When trigonal MgBr2(0001)/cubic GaP(111)A, fit 2 is calculated with r2SCAN+rVV10 with HSE06 band edges, the valence offset (film less substrate) is -3.46 eV and the conduction offset (film less substrate) is -0.210 eV.
We ran r2SCAN+rVV10 with HSE06 band edges on F-43m ZnS(110) on I4/mmm Ba4Sb2O(001), fit 2 and found that its valence offset (film less substrate) is -1.89 eV and its conduction offset (film less substrate) is 0.560 eV.
When tetragonal AgAlS2(101)/cubic BaSnO3(100) is calculated with r2SCAN+rVV10 with HSE06 band edges, the valence offset (film less substrate) is 1.42 eV and the conduction offset (film less substrate) is 2.03 eV.
We ran r2SCAN+rVV10 with HSE06 band edges on monoclinic YNbO4(010)/rhombohedral Sb2Te3(0001) and found that its valence offset (film less substrate) is -3.42 eV and its conduction offset (film less substrate) is 1.56 eV.
We ran r2SCAN+rVV10 with HSE06 band edges on Pnma PrScO3(100) on I-42d CuInS2(110) (remark: 4f levels left out) and found that its valence offset (film less substrate) is -2.16 eV and its conduction offset (film less substrate) is 2.72 eV.
When orthorhombic BaZnOS(010)/tetragonal CuGaS2(101) is calculated with r2SCAN+rVV10 with HSE06 band edges, the valence offset (film less substrate) is -1.22 eV and the conduction offset (film less substrate) is -0.0213 eV.
We ran r2SCAN+rVV10 with HSE06 band edges on Pcca BiGaO3(001) on F-43m AlAs(110) and found that its valence offset (film less substrate) is -1.94 eV and its conduction offset (film less substrate) is -0.978 eV.
When trigonal Te(10-10)/hexagonal MoSe2(0001), fit 2 is calculated with r2SCAN+rVV10 with HSE06 band edges, the valence offset (film less substrate) is 0.809 eV and the conduction offset (film less substrate) is -0.181 eV.
We ran r2SCAN+rVV10 with HSE06 band edges on tetragonal SrO2(001)/hexagonal AlN(10-10) and found that its valence offset (film less substrate) is -0.0805 eV and its conduction offset (film less substrate) is -1.02 eV.
We ran r2SCAN+rVV10 with HSE06 band edges on cubic SrTiO3(100)/cubic KMgF3(100) and found that its valence offset (film less substrate) is 3.98 eV and its conduction offset (film less substrate) is -2.48 eV.
When trigonal Cs2PtC2(11-20)/monoclinic Y2SiO5(11-1) is calculated with r2SCAN+rVV10 with HSE06 band edges, the valence offset (film less substrate) is 3.45 eV and the conduction offset (film less substrate) is -1.60 eV.
We ran r2SCAN+rVV10 with HSE06 band edges on trigonal BaMg2Sb2(10-11)/orthorhombic Si2N2O(010) and found that its valence offset (film less substrate) is 2.75 eV and its conduction offset (film less substrate) is -2.73 eV.